First-principles data

We ran mBEEF on Zr2PtNi in P21/m (remark: doubtful: it includes the strain energy of another functional's geometry) and found that its energy of formation is -0.90 eV/atom.